We ran SevenNet-0 (machine-learned potential) on tetragonal Pd2 Pt1 Sc1 (P4/mmm) and found that its cell volume per atom is 16.1 A^3/atom. We ran EAM (force field) on tetragonal Al1 Mo2 Ti3 (P4/mmm) (remark: doubtful: it relaxed to a cell whose proportions differ from the given one's by over 8%) and found that its cell volume per atom is 16.9 A^3/atom. We ran r2SCAN on Zr6GaP2 (P-62m) (-1.5% biaxial strain in the (0001) plane) and found that its cell volume per atom is 19.0 A^3/atom. We ran MACE-MPA-0 (machine-learned potential) on orthorhombic Mg2 O4 Pt1 (Cmmm) and found that its cell volume per atom is 11.5 A^3/atom. We ran r2SCAN+rVV10 on monoclinic Nb1 Se4 Zr1 (P2/m) and found that its cell volume per atom is 23.7 A^3/atom. When tetragonal C9 Si2 Sn1 (P4̄m2) is calculated with PET-MAD-S 1.6 (machine-learned potential), the cell volume per atom is 8.5 A^3/atom. When orthorhombic Ca1 Cu2 O3 (Cmmm) is calculated with HSE06, the cell volume per atom is 12.0 A^3/atom. When orthorhombic Cu1 Ni2 Pd2 (Cmcm) is calculated with HSE06 (remark: doubtful: the cell isn't fully relaxed), the cell volume per atom is 13.3 A^3/atom.